[r2SCAN+rVV10] hydrogenated a-C containing 36 atom % H (C96H54 supercell), one HF molecule, most favorable site in one cell, center to nearest glass atom 2.75 Å before insertion, shortest contact after insertion 2.04 Å for H–C, no thermal motion (remark: the glass is a bond-switching model): q_Bader(molecule) = -0.08 e, molecular bond distance d_mol = 0.954 Å, largest shift in position of a host atom = 0.02 Å, deformation energy of the glass = 0.01 eV
[r²SCAN] InGaZnO4 (amorphous, low density, 5.24 g/cm³), O atom (bonded to 1 In, 2 Ga and 1 Zn at 1.91 to 2.21 Å), defect-free, melt-quenched sample 1 (remark: such values missed their lab check; a learned potential made the glass): ¹⁷O C_Q = 3.92 MHz, quadrupolar asymmetry parameter η_Q = 0.51
[harmonic transition-state theory on r2SCAN+rVV10//rev-vdW-DF2] Mo(HN(CH3)2)(NH2)* → Mo(NH2)* + HN(CH3)2* on the Mo/N-terminated β-Mo2N(001) surface (remark: the same calculation in rev-vdW-DF2 missed its lab check on barriers): base-10 logarithm of the forward reaction rate constant in s⁻¹ at 200 °C = 6.5, base-10 logarithm of the forward reaction rate constant in s⁻¹ at 300 °C = 7.6, base-10 logarithm of the forward reaction rate constant in s⁻¹ at 400 °C = 8.4, common logarithm of the rate constant of the back reaction in s⁻¹ per site, at 300 °C and unit coverages = 7.9
[r2SCAN-D4/SMD//B3LYP-D4 with 12 explicit outer waters] reaction [SiO2(OH)2]²⁻ + C2H4O3 ⇌ [SiO(C2H2O3)(OH)2]²⁻ + H2O in aqueous solution, ligand, in any protonation state: glycolate (remark: not checked against measurements, and ωB97M-V/SMD's mean absolute error on binding constants is 1.8 log units): log K value for the reaction at 25 °C = 4.7
[ωB97M-V//ωB97X-D3(BJ)] the gas-phase dissociation SiCl3(OSiMe3) → SiCl2(OSiMe3) + Cl (remark: not checked against measurements): D_0 = 4.91 eV
[r2SCAN+rVV10] bare α-Al2O3(0001), ligand transfer O* + SiF4 → O-SiF3* + F*, which hands F to a top Al atom (originally bonded to 3 O), 1.37 nm² cell: length of the newly formed F-Al bond in the product = 1.66 Å, length of the newly formed Si-O bond in the product = 1.78 Å
[LDA] tetragonal (P42/nmc) Hf0.5Zr0.5O2 with Sc on 3.12% of the cation sites and P on 3.12% of the cation sites, stress-free, one quasi-random Hf15Zr15ScPO64 cell (remark: not checked against measurements): one third of the trace of the optical dielectric tensor = 5.32
[r2SCAN+rVV10] slab model of the orthorhombic Pca21 HfO2 (001) surface (free-standing, 2 cation layers), polarization along c, 1 OH⁻ adsorbed on the positive surface and 1 H⁺ on the negative surface per 26 Å² cell (remark: not checked against measurements): ECN of cation layer 1 from the P+ surface = 5.4, ECN of cation layer 2 from the P+ surface = 5.7
[harmonic transition-state theory on r2SCAN+rVV10//rev-vdW-DF2] W(OH)* + H* → W* + H2O* on tetragonal WSi2 (112), Si-terminated surface (remark: the same calculation in rev-vdW-DF2 missed its lab check on barriers; the saddle is only one stage's, and another may be higher; DFT didn't follow the whole path): base-10 logarithm of the per-site forward rate constant in s⁻¹ at 200 °C and unit coverages = -14.6, base-10 logarithm of the per-site forward rate constant in s⁻¹ at 300 °C and unit coverages = -9.9, base-10 logarithm of the per-site forward rate constant in s⁻¹ at 400 °C and unit coverages = -6.5, common logarithm of the rate constant of the back reaction in s⁻¹ per site, at 300 °C and unit coverages = 10.7
[rev-vdW-DF2] SiH3CH3* on mixed Ru/Si-terminated RuSi(110) (CsCl structure): nearest surface Ru distance from adsorbate Si = 2.48 Å, nearest surface Ru distance from adsorbate H = 1.68 Å, intramolecular C–H bond length of the adsorbed species = 1.10 Å, intramolecular C–Si bond length of the adsorbed species = 1.88 Å, longest intra-adsorbate Si-H bond length = 1.81 Å
[scalar-relativistic LDA] technetium–hafnium neutral-atom pair in isolation, most stable electronic state found, E = 0 for the dissociated atoms (remark: not checked against measurements): pair interaction energy at an interatomic distance of 0.8 Å = 593.0 eV, pair interaction energy at an interatomic distance of 0.9 Å = 345.7 eV, pair interaction energy at an interatomic distance of 1 Å = 202.5 eV
[PBEsol ΔSCF on HSE06 geometries] Al2O3 on Ga-terminated GaAs(001), Al atom (bonded to 4 O at 1.74 to 1.82 Å; 6.5 Å into the amorphous Al2O3 from the interface) in a stack (remark: atoms' shifts narrowly missed their lab check; one small model of the interface; the frozen core made Al's shifts 12% off in test molecules): E_B − ⟨E_B⟩ for Al 2p (average taken inside the amorphous Al2O3) = -0.04 eV, initial-state Al 2p CLS (vs. a-Al2O3 interior average) = -0.10 eV, final-state part of the Al 2p CLS (vs. a-Al2O3 interior mean) = 0.06 eV
[ωB97M-V//ωB97X-D3(BJ)] gaseous LaF3, name: lanthanum trifluoride: energy change of the cation on relaxation from the neutral geometry = -1.08 eV, energy change of the anion on relaxation from the neutral geometry = -0.06 eV
[ωB97X-D3(BJ)] gas-phase reaction Ru(cyclo[CHCHCHCHN])(EtCp) + Si(OH)4 → Ru(OSi(OH)3)(EtCp) + cyclo[CHCHCHCHNH], second reactant: a molecular model of a silanol, in a model with no Si-H; surface modeled: silica: Ru–N interatomic distance for the bond that reacts in the first reactant = 2.18 Å, Mayer bond order of the first reactant's reacting ruthenium–nitrogen bond = 0.42, q(Ru) (Hirshfeld, reactant 1) = 0.31 e, length of the hydrogen–oxygen bond that reacts in the second reactant = 0.96 Å, second-reactant Mayer bond order for the H–O bond that undergoes reaction = 0.94
[r2SCAN+rVV10//rev-vdW-DF2] formation of cyclo[C(CH2CH3)CH2CH2CH2CH2CH]* and H* from cyclo[C(CH2CH3)CH2CH2CH2CH2CH2]* on the Ru(10-15) facet (remark: the same calculation in rev-vdW-DF2 missed its lab check): forward barrier E_a,fwd, referenced to the adsorbed reactant = 0.18 eV
[HSE06 on r2SCAN+rVV10 geometries] zinc blende Al0.67Sc0.33N with Lu on 16.7% of the cation sites, stress-free, one quasi-random Al24Sc16Lu8N48 cell (remark: this method missed its lab check): calculated E_gap (counting any defect levels) = 3.6 eV
[scalar-relativistic r2SCAN] vanadium–chromium neutral-atom pair in isolation, most stable electronic state found, E = 0 for the dissociated atoms (remark: not checked against measurements): pair interaction energy at an interatomic distance of 0.5 Å = 1028.5 eV, pair interaction energy at an interatomic distance of 0.6 Å = 526.5 eV, pair interaction energy at an interatomic distance of 0.7 Å = 277.3 eV
[HSE06-D3(BJ)//r2SCAN+rVV10 with a CCSD(T) cluster correction] 2×1-reconstructed Si(001) with rebonded SB steps, otherwise H-terminated, reaction C2H2(g) → C2H2* (addition to dangling bonds; one C atom bonds to each site) at the two atoms of the upper terrace's last dimer (bare Si and bare Si), A = 4.73 nm² per surface cell (remark: not checked against measurements): reaction energy ΔE, separated reactants → product = -2.86 eV
[ωB97M-V with measured sublimation enthalpies] reaction Mo(C6H6)2(g) + 6 O2(g) → Mo(s) + C6H6(g) + 6 CO2(g) + 3 H2(g) (remark: this method missed its lab check): reaction enthalpy at 298 K = -26.80 eV
[RPBE] bcc Fe (space group Im-3m), Au on Fe's site (remark: this method missed its lab check): ΔE^f (hydrostatic, ΔV/V_0 = -1.5%) = 212 meV, ΔE^f (hydrostatic, ΔV/V_0 = +1.5%) = -208 meV, ΔE_f at -2% biaxial strain in the (110) plane = 338 meV, ΔE_f at +2% biaxial strain in the (110) plane = -296 meV, strain-induced shift in formation energy, uniaxial stress along [100], ε = -1% = 42 meV, strain-induced shift in formation energy, uniaxial stress along [100], ε = +1% = -42 meV
[PBEsol] superlattice of alternating (001) layers of perovskite SrTiO3 and BaZrO3, alternating 3 and 1 cation planes, zero stress (remark: not checked against measurements): ΔE vs. 0.75 SrTiO3 (perovskite) + 0.25 BaZrO3 (perovskite) = 96.3 meV per formula unit
[HSE06 + Boltzmann transport with a constant mean free path] La2Zn3Ge6 (space group Cmcm), r2SCAN-relaxed structure, c < a < b (remark: the same calculation in r2SCAN missed its lab check; so anisotropic that a polycrystal's value can lie far from the mean): apparent carrier conc. n_Hall at 295 K (from magnitude of avg. R_H) = 0.576 ×10²² cm⁻³, Hall mobility per nm of mean free path at 295 K = 2.31 cm2/V·s
[rev-vdW-DF2] Rh(acac)(CO)2 adsorbed on Rh(111) precovered with 3.8 NH per nm², 1.57 nm² cell, acac: acetylacetonate: shortest Rh_ads–Rh_surf distance = 2.56 Å, nearest surface Rh distance from adsorbate C = 1.94 Å, longest C-C bond length in the adsorbate = 1.51 Å, longest intra-adsorbate Rh-O bond length = 2.16 Å, longest intra-adsorbate C-O bond length = 1.27 Å, longest intra-adsorbate Rh-C bond length = 2.03 Å
[harmonic transition-state theory on r2SCAN+rVV10//rev-vdW-DF2] Co(CH2CHCH2)(a) → Co(CH2CHCH)(a) + H(a) on CoAl(110)-Al/Co (remark: the same calculation in rev-vdW-DF2 missed its lab check on barriers; the energy of spin polarization is rev-vdW-DF2's; may be too high, as its change with spin is borrowed; the slab's lower magnetic state isn't used): common logarithm of the rate constant of the back reaction in s⁻¹ per site, at 300 °C and unit coverages = 9.3